{"formula": "bare W(110) vs. amorphous Si3N4, NH2 and NH densities 4.3 and 4.3 nm⁻²", "case": "initial uptake of MoCl5 after the inhibitor acetylacetone (enol) (100 Pa; a full layer wherever it stays), precursor partial pressure 10 Pa", "xc": "transition-state theory on r2SCAN+rVV10 (no better than guessing on published processes)", "remark": "this method missed its lab check on sticking probabilities; first steps on ideal surfaces, not a film's selectivity; one patch of a glass that a learned potential made; the limits are for a further step that takes 1 s or no time; the slab has a lower form; this approach missed its lab check on selectivity; uptake on Si3N4 may be too high; uptake on W(110) is rough", "lower limit of log10 of the uptake-rate ratio W(110)/Si3N4 at 400 °C": -3.7, "lower limit of log10 of the uptake-rate ratio W(110)/Si3N4 at 550 °C": 15.9, "upper limit of the common logarithm of the uptake rate on W(110) divided by that on Si3N4, 400 °C": 0.1, "upper limit of the common logarithm of the uptake rate on W(110) divided by that on Si3N4, 550 °C": 35.8}